Computed values

## Er3Pt2 in I4/mcm
r²SCAN results
remark: 4f moments left out
magnetic moment per atom: 0.00 μB/atom

## M'-yttrium tantalate in P2/c
r²SCAN results
magnetic moment per atom: 0.00 μB/atom

## LuSF in R-3m
HSE results
magnetic moment per atom: 0.00 μB/atom

## CsCoSn4 in I4/mcm
GGA-PBE results
magnetic moment per atom: 0.00 μB/atom

## NaBa3SbO6 in R-3c
DFT-LDA results
magnetic moment per atom: 0.00 μB/atom

## AlPaO4 in I41/a
r²SCAN results
magnetic moment per atom: 0.00 μB/atom

## Cu2B3N3I2 in P321
r²SCAN+rVV10 results
magnetic moment per atom: 0.00 μB/atom

## Mo3As4 in C2/m
r²SCAN results
magnetic moment per atom: 0.00 μB/atom

## Y3Co2 in Pnnm
r²SCAN+rVV10 results
magnetic moment per atom: 0.00 μB/atom

## Rh2GaSi in P21/m
r²SCAN results
magnetic moment per atom: 0.00 μB/atom

## Al2S3 in Cc
HSE06+D3 results
magnetic moment per atom: 0.00 μB/atom

## Cu (copper) in Fm-3m
GGA-PBE results
magnetic moment per atom: 0.00 μB/atom

## NdPt3Si in P4mm
r²SCAN results
remark: 4f moments left out
magnetic moment per atom: 0.00 μB/atom

## TcCoAl4 in P6222
r²SCAN results
magnetic moment per atom: 0.00 μB/atom

## Ca3MgV2O9 in C2/c
r²SCAN results
magnetic moment per atom: 0.00 μB/atom

## Pt5Sn in P63/mcm
r²SCAN results
magnetic moment per atom: 0.00 μB/atom

## fluorite-type PtGa2
r²SCAN results
magnetic moment per atom: 0.00 μB/atom

## CuHgNb2S4 in R3m
r²SCAN results
magnetic moment per atom: 0.00 μB/atom

## LuRu2Ge2 in I4/mmm
r²SCAN+rVV10 results
magnetic moment per atom: 0.00 μB/atom

## Co2TaSn in Fm-3m
r²SCAN results
magnetic moment per atom: 0.75 μB/atom

## Sr2NiNbO6 in I4/m
r²SCAN results
remark: the magnetic order is undecided
magnetic moment per atom: 0.00 μB/atom

## Li3OI in P63/mmc
r²SCAN+rVV10 results
magnetic moment per atom: 0.00 μB/atom

## UNiGa5 in P4/mmm
r²SCAN results
magnetic moment per atom: 0.00 μB/atom

## Ti3CuAl8 in P4/mmm
r²SCAN results
magnetic moment per atom: 0.00 μB/atom

## CaCuSb in P63/mmc
r²SCAN+rVV10 results
magnetic moment per atom: 0.00 μB/atom

## KTl3UO5 in Cm
r²SCAN results
magnetic moment per atom: 0.00 μB/atom

## RbPd2P2 in P4/mmm
r²SCAN results
magnetic moment per atom: 0.00 μB/atom

## NaPbI3 in P3m1
r²SCAN+rVV10 results
magnetic moment per atom: 0.00 μB/atom

## WRe2AlSi in I4mm
r²SCAN results
magnetic moment per atom: 0.00 μB/atom

## TiMo2 in I4/mmm
GGA-PBE results
magnetic moment per atom: 0.00 μB/atom

## MnCl2 (manganese(II) chloride) in P-3m1
r²SCAN+rVV10 results
magnetic moment per atom: 0.00 μB/atom

## CeZrReOs3 in P-3m1
GGA-PBE results
magnetic moment per atom: 0.00 μB/atom